Computed values

According to LDA, a tetragonal TaNbN(100) slab in P4/nmm (7.8 Å thick layer) has an electron work function of 3.43 eV.

According to PBE, a hexagonal HfTaN2(11-20) slab in P-6m2 (6.1 Å thick layer) has an average nearest-neighbour interatomic distance of 2.095 Å, a distance between the top and bottom atomic planes of the slab of 4.521 Å and a shortest interatomic distance of 2.004 Å.

According to r2SCAN, a neutral arsenic-on-aluminum antisite defect (As_{Al}) in rock salt AlAs in Fm-3m (54-atom simulation cell, Al-rich chemical potentials) (remark: doubtful) has an energy of formation of 1.72 eV.

At the LDA level, chlorine on the sulfur site (Cl_{S}) in hexagonal NbWS2Se2 in P-6m2 (1 out of 8) shows an electronic density of states near the Fermi level (within about 0.4 eV) of 0.469 states/eV per atom.

According to MACE-MPA-0 (machine-learned potential), monoclinic Na4Mg4SbP3 in Cm has a volume per atom of 27.0 A^3/atom.

According to LDA, an orthorhombic TaW(100) slab in Cmmm (9.6 Å thick layer) has an electron work function of 4.30 eV.

At the PBE level, a hexagonal MnTe(11-20) slab in P63/mmc (4.2 Å thick layer) (remark: not the ground state) shows an electronic density of states near the Fermi level (within about 0.4 eV) of 0.770 states/eV per atom, a spin polarization near the Fermi level of 12.12 % and a maximum spin magnetic moment on a single atom of 3.933 μB.

At the r2SCAN level, HfZrTi2Mo2N6 in Pm shows an average distance from Zr to its 6 nearest neighbors of 2.221 Å and an average distance from Hf to its 6 nearest neighbors of 2.187 Å.

At the r2SCAN+rVV10 level, a trigonal Cu2InAlO4(10-10) slab in P-3m1 (8.1 Å thick layer) shows an E_vac − E_VBM of 4.84 eV.

At the PBE level, an orthorhombic ScGaAlN3(010) slab in Imm2 (6.6 Å thick layer) shows an E_surf of 0.93 J m⁻².

At the PBEsol level, the (100) surface of Fe2AlB2 in Cmmm (4.3 Å film) shows an electronic density of states near the Fermi level (within about 0.2 eV) of 0.928 states/eV per atom, a spin polarization near the Fermi level of -34.96 % and a maximum spin magnetic moment on a single atom of 1.294 μB.

According to PBEsol, orthorhombic NbW2 in Fmmm has an electronic density of states near the Fermi level (within about 0.2 eV) of 0.456 states/eV per atom and an average electron speed at the Fermi level of 7.820 10⁵ m/s.